Computed values

r²SCAN+rVV10 gives the reaction Si-O + HF → Si-F + H-O of one molecule with one Si-O bond in fluorosilicate glass (SiOF) with 7% F (modelled as Si36F8O68) (at one 1.62 Å bond picked for a low transition state, with the attacked Si bonded to 1 F and 3 O, and the leaving O to 2 Si at an angle of 122° to the bond, at the transition state) (remark: the glass is a bond-switching model; the attacked bond doesn't fully break) an imaginary wavenumber with the rest of the glass held still of 546 cm-1, a distance from the attacked Si to the leaving O of 1.74 Å, a distance from the attacked Si to the molecule's F of 1.94 Å, a distance from the molecule's F to the transferred H of 1.20 Å and a distance from the leaving O to the transferred H of 1.17 Å.

r²SCAN+rVV10 predicts that N2H4 adsorbed on amorphous Al2O3 with 7.2 F per nm² (coverage 0.90 per nm², intact) (remark: one small patch, and a learned potential made the glass; the surface is metastable, as it has a lower form) has a deformation energy of the surface of 0.44 eV, a deformation energy of the adsorbate of 0.01 eV, an interaction energy of the deformed adsorbate and surface of -2.34 eV, a nonlocal dispersion term of the adsorption energy of -0.16 eV, a zero-point energy change on adsorption of 0.11 eV and a highest harmonic wavenumber of the adsorbate of 3536 cm-1.

r²SCAN predicts that a free-standing 0.6 nm thick (001) film of PtSi [Pnma] (8 atomic layers, both faces Si-terminated and cut 0.66 Å above the next Pt layer) (remark: this method missed its lab check on elements' work functions) has a work function of 4.81 eV.

r²SCAN+rVV10 predicts that Si(110) with a full top-site H termination (one H per top Si atom) after adsorbing 0.8 HF per nm² (1.25 nm² cell) (remark: a rebuilt layer, which a real surface needn't reach) has a mean Bader charge before the modification (surface Si bonded to 1 F of the added atoms) of 0.67 e, a mean Bader charge after the modification (surface Si bonded to 1 F of the added atoms) of 1.53 e, a mean length of the intact back bonds to Si before the modification (surface Si bonded to 1 F of the added atoms) of 2.344 Å and a mean length of the intact back bonds to Si after the modification (surface Si bonded to 1 F of the added atoms) of 2.369 Å.

ωB97X-D3(BJ) predicts that gaseous PF4⁻ (singlet, anion of: phosphorus tetrafluoride) has a Hirshfeld charge on the P atom of 0.12 e, a least positive Hirshfeld charge on one F atom of -0.34 e and a most positive Hirshfeld charge on one F atom of -0.22 e.

r²SCAN+rVV10 gives a Si dangling bond (backed by two Si and one Ge, a centre of the Pb family) near the interface of SiO2 on Si0.75Ge0.25(001) strained to Si (0.9 Å into the Si0.75Ge0.25 from interface 1, total charge 0, reaction: Si-H + HF → Si-F + H2) (remark: one path at one site in one model; the products have a lower arrangement; not checked against measurements) a reverse barrier of 1.98 eV and a reaction energy (final less initial state) of -0.46 eV.

HSE06-D3(BJ)//r²SCAN+rVV10 predicts that the reaction Ru(C6H6)(chd) → Ru(C6H6)* + chd (Ru(C6H6)(chd) = (benzene)(1,3-cyclohexadiene)ruthenium) at a full inhibitor layer of acetic acid (bound by AcOH + NH2* → C2H3O2* + NH3; 4.3 per nm²), less one molecule per cell, on amorphous Si₃N₄ film surface with NH₂ and NH site densities of 4.3 and 4.3 nm⁻², respectively (1.16 nm² cell) (remark: not checked against measurements; from a constrained structure, not a true saddle; its edge-sharing tetrahedra may be unusually reactive; one patch of a glass that a learned potential made; the constraint may raise the top; the slab has a lower form) has a transition-state energy (relative to the separated reactants) of 2.68 eV, an activation barrier (from the adsorbed state) of 3.53 eV and a shift of the transition-state energy by the inhibitor (inhibited less uninhibited surface, each at its best site) of 1.01 eV.

r²SCAN + Landauer transport predicts that the P-decorated (101̄1)[12̄10] symmetric tilt grain boundary in hcp Ru (substituting for Ru, 7.6 solute atoms per nm²) (remark: this method missed its lab check on pure metals' clean boundaries; may not be converged) has a specific resistance added to the clean boundary's of 0.37 fΩ m², a specific resistance of 0.654 fΩ m², a mean electron reflection probability of 51.5 % and a Landauer conductance per area of 0.7873 ×10¹⁵ S/m².

ωB97M-V//ωB97X-D3(BJ) predicts that gaseous Mo(EtCp)⁺ (triplet, rearranged, cation of: (ethylcyclopentadienyl)molybdenum) has an electronic energy of the quintet relative to the triplet of 0.22 eV.

r²SCAN predicts that Ru-substituting Sn at the [001] symmetric tilt Σ5 (310) grain boundary in CsCl-type RuAl (substituting for Ru 3.2 Å from the boundary plane, one solute atom per 0.84 nm²) (remark: not checked against measurements) has a segregation energy from a substitutional site in bulk RuAl (negative if bound) of 0.58 eV.

HSE predicts that Cr-substituted wurtzite AlN (4.17% cation-site substitution) (stress-free, one quasi-random Al46Cr2N48 cell, single domain) (remark: not checked against measurements) has an elastic constant C11 of 375 GPa, an elastic constant C12 of 165 GPa, an elastic constant C13 of 116 GPa, an elastic constant C33 of 356 GPa and an elastic constant C44 of 119 GPa.

PBE0-D3(BJ) gives gaseous CoCl2(CO) (remark: a ground state's spin is unsure) an energy of the broken-symmetry doublet relative to the quartet of 42.5 kJ/mol.